Calculations on Zr<sub>5</sub>TiZn<sub>2</sub>In<sub>4</sub> [I4/mmm, No. 139] with PET-OMat-S (machine-learned potential) yield a shear modulus (Hill average) of 37.53 GPa, a Young's modulus (Hill average) of 99.12 GPa, a highest zone-centre vibration of the computed cell of 219.3 cm⁻¹, an energy of mixing from Zr3ZnIn2 and Ti3ZnIn2 in the P4/mmm structure of 4.316 meV/atom, a Poisson's ratio (Hill average) of 0.321 and a longitudinal speed of sound in a polycrystal of 4.392 km/s.
Calculations on AgTlGeF<sub>6</sub> [P312, No. 149] ((0001) in-plane biaxial strain of -1.5%) with DFT-r2SCAN yield an energy relative to the unstrained cell of 1.683 meV/atom and a mean in-plane stress, positive in tension of -0.991 GPa.